Calculated properties

With r2SCAN, we obtain for Sr3P3N7 (space group P2/c, monoclinic) a gap slope with pressure of 7.8 meV/GPa, a computed gap slope with log volume of -0.79 eV, a computed least direct gap slope with log volume of -1.92 eV and a hydrostatic bulk modulus of 101 GPa.
With HSE06, we obtain for CaFe3Si2 (space group P63/mmc) a computed band gap of 0.00 eV.
Calculations on LaSc5Mg4 (space group P4/mmm, tetragonal) with r2SCAN yield an electrons per atom (filled shells, La 5d) of 2.8, a band centre from the Fermi level (filled shells, La 5d) of -1.03 eV, an electrons per atom (filled shells, La 4f) of 0.1, a band centre from the Fermi level (filled shells, La 4f) of -0.61 eV, an electrons per atom (filled shells, Sc 3d) of 2.0 and a band centre from the Fermi level (filled shells, Sc 3d) of -0.88 eV.
With r2SCAN, we obtain for Mg2CoCr3S8 (space group R-3m) a largest spin moment within a sphere of 2.76 μB.
Calculations on TaCuGaAl (space group Pmmm, orthorhombic) with r2SCAN yield an energy of formation of -0.25 eV/atom.
With r²SCAN+rVV10, we obtain for CsLiHg2Cl6 (space group R-3) a mean Bader charge (Cs) of 0.90 e, a mean Bader charge (Li) of 0.91 e, a mean Bader charge (Hg) of 0.95 e and a mean Bader charge (Cl) of -0.62 e.
Calculations on La4GaSe3 (space group Pm-3m, cubic) with r²SCAN+rVV10 yield a plasma frequency of 2.88 eV, a rms Fermi velocity of 5.92 ×10⁵ m/s and a resistivity times mean free path of 36.3 ×10⁻¹⁶ Ω m².
Calculations on Hf3Ga2Al4 (space group C2/m, monoclinic) with r2SCAN yield a plasma frequency of 2.91 eV, a rms Fermi velocity of 4.90 ×10⁵ m/s, a resistivity times mean free path of 30.3 ×10⁻¹⁶ Ω m², a lowest plasma frequency of 2.65 eV, a highest plasma frequency of 3.27 eV and a resistivity times mean free path along best axis of 24.2 ×10⁻¹⁶ Ω m².
Calculations on C7H6O3S (space group P2_1/c, monoclinic) with r²SCAN+rVV10 yield an energy above hull of 315 meV/atom, a cohesive energy of 4.93 eV/atom and a density of 1.71 g/cm³.
With r2SCAN, we obtain for Ba7Sr5Mo4N16 (space group P2_1, monoclinic) an electrons per atom (filled shells, Ba 5p) of 5.9, a band centre from the valence band top (filled shells, Ba 5p) of -11.90 eV, an electrons per atom (filled shells, Mo 4d) of 4.2, a band centre from the valence band top (filled shells, Mo 4d) of -2.93 eV, an electrons per atom (filled shells, N 2p) of 4.4 and a band centre from the valence band top (filled shells, N 2p) of -1.44 eV.
Calculations on Ra2PI (space group R-3m, rhombohedral) with r²SCAN+rVV10 yield an electrons per atom (filled shells, P 3p) of 5.0, a band centre from the valence band top (filled shells, P 3p) of -0.36 eV, an electrons per atom (filled shells, I 5p) of 5.8 and a band centre from the valence band top (filled shells, I 5p) of -3.50 eV.
With r2SCAN, we obtain for BaScMg2 (space group P4/mmm, tetragonal) a field gradient Vzz (Ba) of -14.7 ×10²¹ V/m², a field gradient's asymmetry (Ba) of 0.00, a quadrupole coupling size (Ba) of 83.9 MHz, a highest NQR line (Ba) of 42.0 MHz, a field gradient Vzz (Sc) of 2.63 ×10²¹ V/m² and a field gradient's asymmetry (Sc) of 0.00.
With r²SCAN+U+rVV10, we obtain for TlSrMnCl5 (space group C2/c) an electrons per atom (filled shells, Tl 6s) of 2.0, a band centre from the valence band top (filled shells, Tl 6s) of -2.81 eV, an electrons per atom (filled shells, Tl 6p) of 0.7, an electrons per atom (filled shells, Mn 3d) of 5.2, a band centre from the valence band top (filled shells, Mn 3d) of -2.40 eV and an electrons per atom (filled shells, Cl 3p) of 5.7.
With r²SCAN+rVV10 shifted to the HSE06 gap, we obtain for Cs2PbHg2Te4 (space group C2/m) a computed onset above band gap of 0.39 eV, an onset of direct absorption at 10 per μm of 2.29 eV, a direct absorption at 589 nm of 6.5 per μm and an efficiency of an ideal solar cell 0.5 μm thick by direct absorption of 21.3 %.
Calculations on Rb2MnTiS4 (space group Fddd, orthorhombic) with r²SCAN+rVV10 yield a computed least direct gap of 1.58 eV.
Calculations on K2PtCl4 (space group P4/mmm, tetragonal) with r²SCAN+rVV10 yield a shear modulus of 10.3 GPa, a Young's modulus of 25.9 GPa, a Poisson ratio of 0.25, a density of 3.52 g/cm³, a hydrostatic bulk modulus of 17.4 GPa and a universal anisotropy index of 0.25. Experimentally, it has a density of 3.38 g/cm³.
With r2SCAN, we obtain for Zr3Cu2Si4 (space group C2/m, monoclinic) a permittivity at 633 nm (ε1) of 4.7 and a permittivity at 633 nm (ε2) of 22.
With r2SCAN, we obtain for Tl2P2S6 (space group Immm) an elastic constant (C44) of 10.4 GPa, an elastic constant (C55) of 7.8 GPa and an elastic constant (C66) of 6.1 GPa.
With r2SCAN, we obtain for Ti4Al3 (space group P6/mmm, hexagonal) a plasma frequency of 3.54 eV, a rms Fermi velocity of 3.98 ×10⁵ m/s, a resistivity times mean free path of 16.6 ×10⁻¹⁶ Ω m², a lowest plasma frequency of 3.01 eV, a highest plasma frequency of 4.42 eV and a resistivity times mean free path along best axis of 11.6 ×10⁻¹⁶ Ω m².
With r²SCAN+U+rVV10, we obtain for CrF3 (space group C2/m, monoclinic) a site moments (Cr) of 2.42 μB. Measurements on CrF3 (rhombohedral VF3 type, R-3c) find an ordered moment of 3 μB (for Cr, neutron diffraction).
Calculations on La6PuO12 (space group R-3, rhombohedral) with r²SCAN+U yield a nearest neighbours (Pu–O) of 2.09 Å and a nearest neighbours (La–O) of 2.35 Å.
Calculations on the Mössbauer signal from 193Ir nuclei in Sc3Ir2In3 (space group P-62m, hexagonal) with r2SCAN yield an isomer shift against Ir metal (Ir) of 1.24 mm/s.
With r2SCAN, we obtain for MgTi4SnC2 (space group P-6m2, hexagonal) a states at the Fermi level of 0.35 per eV per atom.
Calculations on AgSbSe2 (space group Cm) with r²SCAN+rVV10 yield a states at Fermi level with spin-orbit coupling of 0.02 per eV per atom.